DFT results

[r2SCAN+U] triclinic Bi3LuO6 [P1]: volume = 17 Å3/atom
[HSE06] triclinic Bi3FeLa5Li3O24V4 [P1]: volume = 12 Å3/atom
[r2SCAN] monoclinic Ba3Bi2O8 [C2/c], nonmagnetic calculation: formation energy = -1.9 eV/atom
[r2SCAN] cubic AlMo2Re(110) [Fm-3m]: specific surface energy = 2.3 J m⁻²
[r2SCAN] cubic Co4MgY [F-43m]: formation energy = -0.1 eV/atom
[r2SCAN] tetragonal Al6Co8NaSi2Sr2 [P4/mmm]: area-averaged γ of the equilibrium crystal shape (ECS) = 0.58 J m⁻², fraction of the Wulff shape covered by the predominant {hkl} family = 76 %, flatness of the equilibrium crystal habit = 5.85, Wulff shape elongation = 1, ΔE_f (5 nm particle) = -0.323 eV/atom
[r2SCAN] rhombohedral Mo3S14Ta4 [R3]: shear modulus = 28 GPa, E-modulus = 68 GPa
[r2SCAN] orthorhombic As4CsLaRu4 [Cmmm]: surface energy of the most stable facet and termination = 0.21 J m⁻², electron work function for the energetically most favorable surface orientation and termination = 1.87 eV
[r2SCAN] Sr6SnO8 [Fm-3m]: formation energy = -2.8 eV/atom
[HSE06] double perovskite CoMnO6Y2: calculated direct gap E_g^dir = 3.29 eV, ρ = 5.91 g/cm³, formation energy ΔE_cp relative to the most competing phases = -2 meV per atom
[r2SCAN] Ti7CuC6N2 [Fm-3m]: formation energy = -0.9 eV/atom
[HSE06, as a correction to r2SCAN+rVV10] orthorhombic BiO4Sc(010) [Cmmm]: IP (HSE06) = 8.60 eV, electron affinity χ of the lowest-energy surface calculated with HSE06 = 6.81 eV